With r2SCAN meta-GGA, we obtain for a Ga atom (neighbours O at 1.89, 1.93, 2.02 and 2.06 Å; H at 1.60 Å; nearest metal In at 3.05 Å; 1.6 Å from the defect) at an O vacancy holding one H (charge +1; as H on metal; the missing O was bonded to 2 Ga; nearest metals Ga at 1.8 Å, Ga at 2.4 Å, Zn at 2.7 Å, Ga at 2.9 Å and Zn at 3.0 Å) in amorphous In-Ga-Zn oxide (In:Ga:Zn = 1:4:1) (remark: such values missed their lab check; a learned potential made the glass) a quadrupole coupling C_Q of ⁷¹Ga of -19.2 MHz and a field-gradient asymmetry η of 0.36.
With HSE06 on r²SCAN geometries, we obtain for a Ga atom (bonded to 4 O; 3.33 Å from the defect) at an O vacancy holding one H (charge +1; as H on metal; the missing O was bonded to 1 In and 2 Ga; nearest metals Ga at 1.8 Å, Ga at 2.2 Å, In at 3.3 Å, In at 3.4 Å and Ga at 3.5 Å) in amorphous 1:2:1 indium-gallium-zinc oxide (remark: such values missed their lab check; a learned potential made the glass) a quadrupole coupling C_Q of ⁷¹Ga of 20.9 MHz.
Calculations on a Ga atom (bonded to 4 O; 3.95 Å from the defect) at interstitial H (charge -1; as a hydroxyl; nearest metals Ga at 2.4 Å, Ga at 2.4 Å, Ga at 2.5 Å, Ga at 3.0 Å and Ga at 3.2 Å) in am-Ga₂O₃ with LAK on r²SCAN geometries (remark: such values missed their lab check; a learned potential made the glass; metals trap two of the electrons) yield a quadrupole coupling C_Q of ⁷¹Ga of 20.5 MHz.
With HSE06 on r²SCAN geometries, we obtain for a Ga atom (bonded to 4 O and 1 H; to 5 O without the defect; 1.73 Å from the defect) at an O vacancy holding one H (charge -1; as H on metal; the missing O was bonded to 1 Ga and 3 Zn; nearest metals Zn at 1.7 Å, Ga at 1.7 Å, Zn at 1.8 Å, Zn at 2.1 Å and Zn at 3.7 Å) in non-crystalline Ga-Zn oxide of metal composition Ga:Zn = 1:1 (remark: such values missed their lab check; a learned potential made the glass; it may ionize in a larger cell; metals trap two of the electrons) a quadrupole coupling C_Q of ⁷¹Ga of 11.0 MHz.